DFT results

With r2SCAN, we obtain for Mg5TiAu6 [Immm] a NN Ti–Au separation of 2.76 Å and a NN Mg–Au separation of 2.79 Å.

Calculations on Rb2NpSe3 [C2/m] with r2SCAN+rVV10 yield a NN Np–Se separation of 2.86 Å and a NN Rb–Se separation of 3.25 Å.

Calculations on PbCu2MnCl6 [R-3] with r2SCAN+U yield a NN Cu–Cl separation of 2.23 Å, a NN Mn–Cl separation of 2.55 Å and a NN Pb–Cl separation of 2.90 Å.

With r2SCAN, we obtain for Sc3SiC [Pm-3m] a NN Sc–C separation of 2.21 Å and a NN Sc–Si separation of 3.12 Å.

With r2SCAN, we obtain for YCo$_{4}$Zn$_{8}$ [I4/mmm] a shortest Co–Co distance of 2.43 Å, a NN Co–Zn separation of 2.49 Å and a NN Y–Zn separation of 2.95 Å.

With r2SCAN, we obtain for V2Mo3Cr2 [C2/m] a NN V–Cr separation of 2.60 Å, a NN V–Mo separation of 2.62 Å and a shortest Mo–Mo distance of 2.64 Å.

With r2SCAN, we obtain for V6Cr5Ga [Immm] a NN V–Cr separation of 2.50 Å and a NN V–Ga separation of 2.61 Å.

With r2SCAN+rVV10, we obtain for PdUCl$_{6}$ [C2/m] a NN Pd–Cl separation of 2.48 Å and a NN U–Cl separation of 2.50 Å.